Computed values

We ran r2SCAN ΔSCF on r2SCAN+rVV10 geometries on an N atom (in C6H19N3OTa; bonded to 2 C and Ta; N-C 1.46 Å, N-Ta 1.98 Å; one of 2 alike) of the adsorbed product of the step O-Ta(NMe2)4* + H2O → O-Ta(NMe2)3(OH)* + HNMe2 (earlier: Ta(NMe2)5 binds at O-H and loses NMe2 as HNMe2) on α-cristobalite SiO2(101) with 4.9 single silanols per nm² (coverage 0.61 per nm²) (remark: not checked against measurements; the product may have lower forms) and found that its core-level N 1s binding-energy shift relative to N bonded to 2 C and Ta in gaseous Ta(NMe2)5, a mean over 5 such atoms is 1.15 eV, its initial-state effect on the N 1s CLBE shift, referenced to N bonded to 2 C and Ta in Ta(NMe2)5 vapor, mean over 5 such atoms is 1.60 eV and its ΔE_FS, final-state part of the N 1s CLS referenced to N bound to 2 C and Ta in gaseous Ta(N(CH3)2)5, mean of 5 such atoms is -0.45 eV.

When an N atom (bonded to 2 C and Ti; N-C 1.45 Å, N-Ti 1.94 Å) of intact adsorbed Ti(NMe2)4 on bare Cu(111) (coverage 0.67 per nm²) is calculated with PBEsol ΔSCF on r2SCAN+rVV10 geometries (remark: not checked against measurements; the hole is probably overscreened in this small cell; a charge-transfer final state, so the main line may lie higher), the N 1s binding energy shift with respect to N bound to 2 C and one Ti in gas-phase TDMAT (work function of the adsorbate-free surface added) is 0.20 eV.

We ran RPBE ΔSCF on r2SCAN+rVV10 geometries on an N atom (bonded to 2 C and Ta; N-C 1.43 to 1.45 Å, N-Ta 2.04 Å; one of 4 alike) of intact adsorbed Ta(NMe2)5 on clean C54 TiSi2(001) surface (coverage 0.64 per nm²) (remark: not checked against measurements; the thin slab distorts; the surface is metastable, as it has a lower form; at best metastable, as a reacted form is lower; the hole is probably overscreened in this small cell) and found that its core-level N 1s binding-energy shift (relative to N bonded to 2 C and Ta in gaseous Ta(NMe2)5, a mean over 4 such atoms, after adding the adsorbate-free surface's work function) is -0.55 eV.

When an N atom (bonded to C and W) of intact adsorbed W(NtBu)2(NMe2)2 on bare MgO(100) surface (coverage 0.57 per nm²) is calculated with PBEsol ΔSCF on r2SCAN+rVV10 geometries (remark: not checked against measurements; less sure, as electrons probably drifted into a level that the hole pulls down), the core-level N 1s binding-energy shift (relative to N bonded to C and W in gaseous W(NtBu)2(NMe2)2) is -0.50 eV.

When an N atom (in C9H17N2Zr; bonded to 2 C and Zr, and to Hf of the surface; one of 2 alike) of the adsorbed product of the step O-H* + ZrCp(NMe2)3 → O-Zr(C5H5)(NMe2)2* + HNMe2 on hydroxyl-covered monoclinic HfO2(-111) with OH densities of 2.3 nm⁻² (terminal) and 2.3 nm⁻² (bridging) (coverage 0.76 per nm²) is calculated with PBEsol ΔSCF on r2SCAN+rVV10 geometries (remark: not checked against measurements; the product may have lower forms), the ΔE_B(N 1s) referenced to the mean of 3 N atoms bonded to 2 C and Zr in gas-phase CpZr(NMe2)3 is 0.19 eV.

When an N atom (bonded to 2 Si at 1.69 to 1.75 Å and 1 Al at 1.76 Å; bonded to the added Al; 3.0 Å into the amorphous Si3N4 from the interface) at a Si dangling bond (backed by three N) with Al in place of the Si (charge 0; 1.8 Å into the amorphous Si3N4 from the interface) in a stack of SiO2-covered Si3N4 is calculated with PBEsol ΔSCF on HSE06 geometries (remark: atoms' shifts narrowly missed their lab check; one small model of the interface), the N 1s core-level shift (CLS) referenced to the same atom in the defect-free cell is -0.35 eV, the initial-state component of the N 1s CLS vs. the same atom in the defect-free cell is -0.26 eV and the ΔE_B^final(N 1s), screening term only, vs. the same atom without the defect is -0.09 eV.

When an N atom (in C6H17N2OZr; bonded to 2 C and Zr; one of 2 alike) of the adsorbed product of the step O-Zr(NEtMe)3* + H2O → O-Zr(NEtMe)2(OH)* + HNEtMe (earlier: Zr(NEtMe)4 binds at O-H and loses NEtMe as HNEtMe) on hydroxylated hexagonal La2O3(0001), with 10.0 OH per nm² (coverage 0.83 per nm²) is calculated with PBEsol ΔSCF on r2SCAN+rVV10 geometries (remark: not checked against measurements; one of several forms of this termination; the surface is metastable, as it has a lower form; the product may have lower forms; a little less sure, as it converged slowly), the N 1s binding energy shift relative to N bonded to 2 C and Zr in gas-phase TEMAZ is -1.59 eV.

We ran PBEsol ΔSCF on r2SCAN+rVV10 geometries on an N atom (bonded to 2 C and Si, and to Ta of the surface; one of 2 alike) of intact adsorbed SiH(NMe2)3 on bare cubic TaN(100), distorted (coverage 0.65 per nm²) (remark: not checked against measurements; the thin slab distorts; the surface is metastable, as it has a lower form; the slab is probably too thin, so it may be 0.4 eV off; the hole is probably overscreened in this small cell) and found that its N 1s CLS (ref.: N bonded to 2 C and Si in SiH(NMe2)3 gas, WF of adsorbate-free surface added) is -0.86 eV.

We ran HSE06 ΔSCF on r2SCAN+rVV10 geometries on an N atom (bonded to 2 H and N) of intact adsorbed N2H4 on bare GaAs(110) surface (coverage 0.74 per nm²) (remark: not checked against measurements) and found that its ΔBE(N 1s) vs. N bonded to 2 H and N in N2H4(g) is -0.51 eV.

When an N atom (in a molecule with no bond to the surface; bonded to 2 N) of intact adsorbed benzotriazole on ruthenium (0001) bearing a complete H adlayer in the fcc positions (coverage 0.99 per nm²) is calculated with RPBE ΔSCF on r2SCAN+rVV10 geometries (remark: not checked against measurements; a charge-transfer final state, so the main line may lie higher), the core-level N 1s binding-energy shift (relative to N bonded to 2 N in gaseous benzotriazole, after adding the adsorbate-free surface's work function) is -1.62 eV.

When interstitial Ni in wurtzite GaN in P63mc (charge 0, atom: N with 1 Ni at 1.87 Å and 3 Ga at 1.88 to 1.96 Å, 1.9 Å from the defect) is calculated with PBEsol ΔSCF on r2SCAN geometries (remark: such values missed their lab check), the ΔE_B(N 1s) relative to the perfect crystal is -0.41 eV.

When an N atom (in C11H24HfN3; bonded to 2 C and Hf; accepting an H bond from O; one of 2 alike) of reacted HfCp(NMe2)3 (turned into C11H24HfN3 (with H from the slab, on O)) on (2×1)-reconstructed Ge(100) surface with one Ge–OH and one Ge–H per dimer, all Ge–OH on the same side of the row (coverage 0.78 per nm²) is calculated with r2SCAN ΔSCF on r2SCAN+rVV10 geometries (remark: not checked against measurements; other products may be lower), the N 1s core-level shift (CLS) vs. N bonded to 2 C and Hf in gas-phase CpHf(NMe2)3, averaged over 3 such atoms is -1.04 eV, the ground-state (initial-state) contribution to the N 1s binding-energy shift relative to N bonded to 2 C and Hf in gaseous HfCp(NMe2)3, averaged over 3 such atoms is 0.24 eV and the final-state contribution to the N 1s core-level shift vs. N bonded to 2 C and Hf in gas-phase HfCp(NMe2)3, averaged over 3 such atoms is -1.28 eV.

We ran RPBE ΔSCF on r2SCAN+rVV10 geometries on an N atom (bonded to 2 C and Zr, and to Ir of the surface; one of 3 alike) of intact adsorbed ZrCp(NMe2)3 on bare Ir(111) (coverage 0.98 per nm²) (remark: not checked against measurements; at best metastable, as a reacted form is lower) and found that its core-level N 1s binding-energy shift (relative to N bonded to 2 C and Zr in gaseous ZrCp(NMe2)3, a mean over 3 such atoms, after adding the adsorbate-free surface's work function) is 1.45 eV.

We ran r2SCAN ΔSCF on r2SCAN+rVV10 geometries on an N atom (bonded to 2 C and Zr; accepting an H bond from O) of intact adsorbed ZrCp(NMe2)3 on amorphous InGaZnO4 with 6.9 OH per nm² (coverage 0.86 per nm²) (remark: not checked against measurements; one small patch, and a learned potential made the glass; the surface is metastable, as it has a lower form; at best metastable, as a reacted form is lower) and found that its ΔE_B(N 1s) referenced to the mean of 3 N atoms bonded to 2 C and Zr in gas-phase CpZr(NMe2)3 is -0.20 eV, its initial-state part of the N 1s shift (relative to N bonded to 2 C and Zr in gaseous ZrCp(NMe2)3, a mean over 3 such atoms) is 0.98 eV and its final-state (screening) part of the N 1s shift (relative to N bonded to 2 C and Zr in gaseous ZrCp(NMe2)3, a mean over 3 such atoms) is -1.18 eV.

We ran r2SCAN ΔSCF on r2SCAN+rVV10 geometries on an N atom (in a molecule with no bond to the surface; bonded to C and Ta) of intact adsorbed Ta(NtBu)(NEt2)3 on β-Si3N4(0001) with 6.0 NH2 and 6.0 NH per nm² (coverage 0.67 per nm²) (remark: not checked against measurements) and found that its core-level N 1s binding-energy shift (relative to N bonded to C and Ta in gaseous Ta(NtBu)(NEt2)3) is -0.69 eV, its initial-state part of the N 1s shift (relative to N bonded to C and Ta in gaseous Ta(NtBu)(NEt2)3) is 0.00 eV and its final-state (screening) part of the N 1s shift (relative to N bonded to C and Ta in gaseous Ta(NtBu)(NEt2)3) is -0.69 eV.

We ran PBEsol ΔSCF on r2SCAN geometries on Li incorporated on the Al sublattice complexed with Ti incorporated on the Al sublattice in AlN (aluminium nitride) (charge -1, atom: N with 1 Ti at 1.83 Å, 2 Al at 1.86 Å and 1 Li at 2.12 Å, 1.8 Å from the defect) (remark: such values missed their lab check) and found that its ΔE_B(N 1s) relative to the perfect crystal is -0.85 eV.

When an N atom (in C6H14NSi; bonded to 2 C and Si) of reacted SiH3(NiPr2) (split into C6H14NSi (on Ta) and 3 × H (on Ta)) on adsorbate-free Ta (110) facet (coverage 0.81 per nm²) is calculated with r2SCAN ΔSCF on r2SCAN+rVV10 geometries (remark: not checked against measurements; other products may be lower), the ΔBE(N 1s) vs. N bonded to 2 C and Si in SiH3(NiPr2)(g) (adsorbate-free surface work function added) is -1.27 eV, the initial-state part of the N 1s shift (relative to N bonded to 2 C and Si in gaseous SiH3(NiPr2), after adding the adsorbate-free surface's work function) is 1.20 eV and the final-state (screening) part of the N 1s shift (relative to N bonded to 2 C and Si in gaseous SiH3(NiPr2), after adding the adsorbate-free surface's work function) is -2.47 eV.

When an N atom (bonded to 1 Ge at 1.87 Å and 3 Ga at 1.97 to 2.02 Å; bonded to the added Ge; 1.4 Å into the GaN from the interface at the Ga face (0001) of GaN) at a Ga dangling bond (backed by three N) with Ge in place of the Ga (charge +1; spin moment 1 μB; 0.7 Å into the GaN from the interface at the Ga face (0001) of GaN) in a stack of SiO2 on the polar planes of GaN is calculated with r2SCAN ΔSCF on HSE06 geometries (remark: atoms' shifts narrowly missed their lab check; one small model of the interface; the mean of any spin-split line), the N 1s core-level shift (CLS) referenced to the same atom in the defect-free cell is 0.98 eV.

We ran HSE06 ΔSCF on an N atom (bonded to 1 Al at 1.89 Å and 3 Ga at 1.93 to 1.98 Å; 3.2 Å from the defect's centre; 1.0 Å into the Al0.25Ga0.75N from the interface at the Ga face (0001) of GaN) at an N vacancy (charge -1; 1.0 Å into the Al0.25Ga0.75N from the interface at the Ga face (0001) of GaN) in a stack of fully strained Al0.25Ga0.75N on (0001) GaN (remark: atoms' shifts narrowly missed their lab check; one small model of the interface; the alloy is an ordered stand-in) and found that its N 1s core-level shift (CLS) referenced to the same atom in the defect-free cell is -0.66 eV.

We ran PBEsol ΔSCF on r2SCAN+rVV10 geometries on an N atom (in C4H13N2Si; bonded to 2 C and Si) of the adsorbed product of the step O-H* + SiH(NMe2)3 → O-SiH(NMe2)2* + HNMe2 on chlorinated α-Al2O3(0001) surface holding 5.1 bridging OH and 5.1 terminal Cl per nm² (coverage 0.73 per nm²) (remark: not checked against measurements; the product may have lower forms) and found that its N 1s core-level shift (CLS) referenced to N with 2 C and one Si as bonded neighbors in the free tris(dimethylamino)silane (3DMAS) molecule is 1.48 eV.

We ran r2SCAN ΔSCF on HSE06 geometries on an N atom (bonded to 1 H at 1.02 Å and 2 Si at 1.75 to 1.81 Å; 2.7 Å from the defect's centre; 2.2 Å into the amorphous Si3N4 from the interface at the N face (000-1) of Al0.25Ga0.75N) at an N vacancy (charge 0; spin moment 1 μB; 3.7 Å into the amorphous Si3N4 from the interface at the N face (000-1) of Al0.25Ga0.75N) in a stack of Si3N4 on the polar planes of Al0.25Ga0.75N (remark: atoms' shifts narrowly missed their lab check; one small model of the interface; the mean of any spin-split line; the carrier is trapped on other atoms nearby) and found that its N 1s core-level shift (CLS) referenced to the same atom in the defect-free cell is -0.03 eV.

When an N atom (in C6H12NSi2; bonded to 2 Si, and to 3 Ti of the surface) of reacted SiMe3(NHSiMe3) (split into C6H12NSi2 (on Ti) and 7 × H (on Ti)) on adsorbate-free Ti (0001) facet (coverage 0.84 per nm²) is calculated with PBEsol ΔSCF on r2SCAN+rVV10 geometries (remark: not checked against measurements; other products may be lower), the core-level N 1s binding-energy shift (relative to N bonded to H and 2 Si in gaseous SiMe3(NHSiMe3), after adding the adsorbate-free surface's work function) is -1.19 eV.

We ran HSE06 ΔSCF on r2SCAN+rVV10 geometries on an N atom (in C8H24N4Ta; bonded to 2 C and Ta; N-C 1.44 to 1.46 Å, N-Ta 2.10 Å; one of 2 alike) of the adsorbed product of the step O-H* + Ta(NMe2)5 → O-Ta(NMe2)4* + HNMe2 on hydroxylated wurtzite ZnO(0001) with a bridging OH density of 5.6 × 10¹⁴ cm⁻² (coverage 0.92 per nm²) (remark: not checked against measurements; the slab has an unscreened polarization field; the product may have lower forms) and found that its core-level N 1s binding-energy shift relative to N bonded to 2 C and Ta in gaseous Ta(NMe2)5, a mean over 5 such atoms is -2.69 eV.

We ran r2SCAN ΔSCF on HSE06 geometries on an N atom (bonded to 2 Si at 1.68 to 1.72 Å and 1 Ga at 1.91 Å; 2.7 Å from the defect's centre; 1.1 Å into the amorphous Si3N4 from the interface at the Ga face (0001) of GaN) at an N dangling bond (backed by two Si and one Ga) (charge -1; 1.2 Å into the amorphous Si3N4 from the interface at the Ga face (0001) of GaN) in a stack of Si3N4 on the polar planes of GaN (remark: atoms' shifts narrowly missed their lab check; one small model of the interface) and found that its N 1s core-level shift (CLS) referenced to the same atom in the defect-free cell is -0.75 eV.